Calculated properties

With ωB97M-V//ωB97X-D3(BJ), we obtain for the gas-phase dissociation TiCl4(CO)⁺ → TiCl4 + CO⁺ (remark: not checked against measurements) a dissociation energy at 0 K of 3.73 eV.
With PBEsol ΔSCF on r2SCAN+rVV10 geometries, we obtain for an N atom (bonded to 2 H and N, and to Cu of the surface) of intact adsorbed Me2NNH2 on bare Cu(111) slab (at a coverage of 1.14/nm²) (remark: its lab check passed, but had no case like this) a core-level N 1s binding energy (from the Fermi level, calibrated to one measured line) of 400.73 eV.
Calculations on the Hᵢ-B(Si) associate in alpha-quartz silicon(IV) oxide (P3₂21) (charge -1, spin 1/2, about C1 symmetry, nucleus: Si with 4 O at 1.58 to 1.63 Å, 2.37 Å from the atom with the most spin) with r2SCAN on HSE06 geometries (remark: this charge is never the stable one; the isotropic part lacks core polarization) yield an isotropic ²⁹Si hyperfine coupling a of 5.53 MHz and an axial ²⁹Si hyperfine coupling b (A∥ = a + 2b) of -0.44 MHz.
With RPBE, we obtain for vacancy-mediated copper diffusion on the rhodium sublattice in elemental rhodium (Rh) (path: the lowest for long-range travel) a migration barrier of 1.53 eV.
Calculations on the gas-phase ion-pair formation e⁻ + MgCl(OiPr) → MgCl⁻ + OiPr⁺ (rearranged) + e⁻ with CCSD(T)//ωB97X-D3(BJ) (remark: not checked against measurements) yield a thermochemical threshold energy at 0 K of 8.33 eV.
With r2SCAN+rVV10, we obtain for the band of the Si-Si stretch of SiH2 bonded to two Si (mixed with the motion of the slab's own bonds; the lower in wavenumber of 2 such; one mode per cell) at the reacting site before the step SiH2* → Si* + H2(g) (bridging the two atoms of one dimer (Si and Si)) on otherwise unpassivated Si(001)-2×1 surface (cell area 2.4 nm²) (remark: less sure, as it couples to atoms that were held) a harmonic wavenumber of 430 cm-1.
Calculations on the dissociation of PHBr into PBr and H in the gas phase with r2SCAN-D4//ωB97X-D3(BJ) (remark: not checked against measurements) yield a bond dissociation energy at 0 K of 2.99 eV.
Calculations on gaseous [ZnH(OtBu)]2 with PBE0-D3(BJ) yield a dipole moment of 0.02 D, a HOMO energy of -7.48 eV, a computed HOMO-LUMO gap of 7.24 eV, a zero-point energy of 695.3 kJ/mol, a standard entropy at 298 K of 563 J/(mol K) and a harmonic wavenumber of the strongest infrared band of 460 cm-1.
Calculations on one Mn atom on free-standing pristine monolayer h-BN with HSE06+rVV10 on r2SCAN+rVV10 geometries (remark: the same calculation in r2SCAN+rVV10 missed its lab check) yield a binding energy (at its deepest site, against the free atom, positive if bound) of 0.18 eV and an energy relative to the free atom (at the transition state for passing through) of 7.13 eV.
With transition-state theory on r2SCAN+rVV10 (no better than guessing on published processes), we obtain for the initial uptake of pentakis(dimethylamido)tantalum after the inhibitor aniline (100 Pa; a full layer wherever it stays) on adsorbate-free W(110) against model SiOCH (methylated a-SiO₂, 2.8 Si-bound CH₃ and 1.4 OH per square nanometre) (gas-phase precursor at a pressure of 10 Pa) (remark: this method missed its lab check on sticking probabilities; first steps on ideal surfaces, not a film's selectivity; one patch of a glass that a learned potential made; the slab may have a lower form; this approach missed its lab check on selectivity; uptake on SiOCH is rough; uptake on W(110) is rough) a log10 of the uptake rate on W(110) over that on SiOCH (150 °C) of -5.6, a log10 of the uptake rate on W(110) over that on SiOCH (250 °C) of -6.4 and a log10 of the uptake rate on W(110) over that on SiOCH (350 °C) of -7.0.
Calculations on the point defect Oᵢ in copper dialuminide (CuAl₂) (I4/mcm) with DFT (r2SCAN) (remark: not checked against measurements) yield a formation energy relative to that of O's most stable site (extreme Cu-rich limit, where a native defect costs no energy) of 0.00 eV, a formation energy relative to that of O's most stable site (extreme Al-rich limit, where a native defect costs no energy) of 0.00 eV and a formation energy relative to that of O's most stable site (chemical potentials midway between their two extremes) of 0.00 eV.
Calculations on an In atom (bonded to 5 O and 1 H; to 6 O without the defect; 2.10 Å from the defect) at an O vacancy holding one H (charge +1; as H on metal; the missing O was bonded to 3 In and 1 Zn; nearest metals Zn at 1.9 Å, In at 2.1 Å, In at 2.2 Å, In at 2.4 Å and In at 3.6 Å) in amorphous In-Ga-Zn-O (In:Ga:Zn = 4:1:1) with HSE06 on r2SCAN geometries (remark: such values missed their lab check, which had only other elements; a learned potential made the glass; the sign means little, as η is near 1) yield a quadrupole coupling C_Q of ¹¹⁵In of 146 MHz.
Calculations on one hydrogen atom at an oxygen vacancy site in a-InGaZnO₄ (cooling rate of 3 K/ps) (H sitting 1.56 Å from the Zn it is bonded to, first O neighbour of H at 2.57 Å, defect in the -1 charge state) with DFT (r2SCAN) (remark: a learned potential made the glass; this method's wavenumbers just missed their lab check) yield a highest harmonic wavenumber of H of 1747 cm-1 and a Bader charge of H of -0.40 e.
With ωB97M-V//ωB97X-D3(BJ), we obtain for the gas-phase dissociative ionization e⁻ + Zr(NEt2) → Zr + NEt2⁺ (rearranged) + 2 e⁻ (remark: not checked against measurements; a ground state's spin is unsure; an atom's spin-orbit lowering may be too small) a thermochemical threshold energy at 0 K of 8.46 eV.
Calculations on the ISF lying in the (111) plane of gallium monophosphide (GaP) (F4̄3m) (n = 2×10²⁰ cm⁻³) with LDA on r2SCAN geometries (remark: not checked against measurements) yield a fault energy of 39.3 mJ/m².
With DFT (r2SCAN), we obtain for an isolated [110] nanowire with a diameter of 0.83 nm, made of elemental tantalum (Ta) (Im3̄m) (14-atom repeat unit) (remark: magnetic here, unlike the bulk, perhaps spuriously) a mean change in bond length on relaxing from the ideal cut of -3.7 % and a largest distance between nuclei across the wire of 7.6 Å.